compound	space group	method	result
CuRuI₆	No. 12	r2SCAN+U+rVV10	Cu 3d partial density of states at the Fermi level per eV per Cu atom 0.42; Ru 4d partial density of states at the Fermi level per eV per Ru atom 1.63; I 5p partial density of states at the Fermi level per eV per I atom 0.61
YRh₂Al₅	No. 71	r²SCAN	Y 4d partial density of states at the Fermi level per eV per Y atom 0.57; Rh 4d partial density of states at the Fermi level per eV per Rh atom 0.44; Al 3p partial density of states at the Fermi level per eV per Al atom 0.34